Calculated properties

DFT (r2SCAN) gives TaAlCo₄ (space group F4̄3m) a volume of 11.8 Å³ per atom.

DFT (PBEsol) gives the (001) face of HfTa₂Nb₂C₅ (space group C2/m) (10.0 Å film) a surface energy of 2.86 J/m².

v2-sregTM predicts that La₄Ir₂Rh (space group C2/m) has a density of states within about 0.2 eV of the Fermi level of 0.620 states/eV per atom.

r²SCAN+D3(BJ) gives O on the Cl site in Fr₂ScAgCl₆ (space group I4/mmm) (1 in 18) a net spin moment of the cell of 1 μB and a largest spin moment on one atom of 0.202 μB.

DFT (r2SCAN) gives the (101̄0) face of PdSn (space group P6₃/mmc) (14.1 Å film) a density of states within about 0.2 eV of the Fermi level of 0.513 states/eV per atom.

TASK predicts that a neutral vacancy on the Fe sublattice in Mg₂FeCo₃ (space group R3̄m) (24-atom cell) has a density of states within about 0.4 eV of the Fermi level of 0.650 states/eV per atom, a spin polarisation near the Fermi level of -53.34 %, a net spin moment of the cell of 27.76 μB and a largest spin moment on one atom of 2.994 μB.

PET-OMat-S (machine-learned potential) gives HfPt₇ (space group I4/mmm) an energy of formation of -0.57 eV per atom.

MACE-MPA-0 (machine-learned potential) predicts that Zr2MoCu (space group P4/mmm) has a bulk modulus of 118 GPa.

DFT (PBEsol) predicts that the (001) surface of Fe2Co3Ni4 (space group C2/m) (10.5 Å film) has a surface energy of 2.81 J/m².

MS2 predicts that neutral antisite Ti on the Nb sublattice in TiNbZn₄ (space group F4̄3m) (24-atom cell, from the pure elements) (remark: doubtful: it includes the strain energy of another functional's geometry) has a defect formation energy of -0.18 eV.

vdW-DF3-opt2 gives the (11-20) surface of LiBaP (space group P63/mmc) (9.0 Å film) an electron affinity of 2.48 eV.

DFT (r2SCAN) gives SrNiAs₂ (space group C2/c) a density of states within about 0.4 eV of the Fermi level of 0.394 states/eV per atom.

DFT (r2SCAN) predicts that Fe on the Co site in BaCo₂F₆ (space group P3̄1m) (1 in 6) has a net spin moment of the cell of 19 μB and a largest spin moment on one atom of 3.593 μB.

TASK gives V substituting for Ti in a sheet of TiBr2 (25% V) (remark: doubtful: the cells may be in different spin or electronic states, so their differences needn't come from the stated change) an electron affinity of 3.51 eV.

DFT (PBEsol) predicts that Ta₄Rh (space group I4/m) has a volume of 16.8 Å³ per atom.

hybrid DFT (HSE06) gives the (010) face of WP₂ (space group C2/m) (9.4 Å film) a work function of 4.94 eV.

DFT (PBEsol) predicts that the (110) face of Ga₂Si₂O₇ (space group C2/m) (9.7 Å film) has an ionization potential of 7.85 eV.

DFT (r2SCAN) gives the (110) face of HfTiNbSn (space group P4mm) (9.9 Å film) a mean distance to the nearest neighbour of 2.815 Å, a distance between the film's outermost nuclei of 8.161 Å and a shortest distance between two atoms of 2.727 Å.

PET-OMat-S (machine-learned potential) predicts that Zn on the Cd site in KCdCl₃ (space group Imma) (1 in 6) has a substitution energy of -0.02 eV.

r²SCAN+rVV10 predicts that Co2Ni3 (space group C2/m) has a computed band gap of 0.00 eV.

HISS predicts that SrFeO₆I (space group P312) (remark: not the ground state) has a mean electron mass of 0.96 electron masses.

DFT (r2SCAN) gives neutral antisite Cu on the Au sublattice in Cs₄AuCuAs₂ (space group C2/m) (32-atom cell) a computed widest gap near the Fermi level of 1.143 eV and a computed gap between filled and empty levels of 1.143 eV.

DFT (PBEsol) gives Ag₇Sn₃ (space group C2/m) an energy of formation of -0.01 eV per atom.

r²SCAN+D3(BJ) predicts that the (100) surface of W2IrRh (space group I4/mmm) (5.8 Å film) has a surface energy of 4.08 J/m².

r²SCAN+rVV10 predicts that a neutral vacancy on the Te sublattice in ordered MoSe₁.₅Te₀.₅ (space group R3m) (24-atom cell, from the pure elements) has a defect formation energy of 2.25 eV.

DFT (LDA) gives the (001) face of CsBH₄ (space group F4̄3m) (14.4 Å film) an electron affinity of 0.86 eV.

rev-vdW-DF2 gives Si2Sb2TeS5 (space group P1) a median energy of the optical transitions of 3.264 eV, an energy of mixing from SiSbTe3 and SiSbS3 in the R-3 structure of 7.007 meV/atom and a hole mass (harmonic mean over directions) of 0.869 m_e.

DFT (PBEsol) gives the (100) face of Co₂Al (space group Cmmm) (6.0 Å film) a density of states within about 0.2 eV of the Fermi level of 1.159 states/eV per atom, a spin polarisation near the Fermi level of -54.50 % and a largest spin moment on one atom of 1.729 μB.

DFT (r2SCAN) predicts that a neutral Ag interstitial in SrAg7Zn5 (space group C2) (26-atom cell, from the pure elements) (remark: doubtful: the cell, or its vacuum, may be too small for this result) has a defect formation energy of 1.69 eV.

PET-MAD-S 1.6 (machine-learned potential) predicts that the neutral N interstitial in Zr₃IrRh₂Zn₃ (space group P31m) (27-atom cell, from the pure elements) has a defect formation energy of -1.08 eV.

hybrid DFT (HSE06) gives antiferrodistortive SrTiO₃ (remark: doubtful) a hole mass (harmonic mean over directions) of 1.158 m_e.

HSE12s+SOC gives a sheet of In7GaSe8 (space group Cm) (2 layers) a computed band gap of 1.85 eV.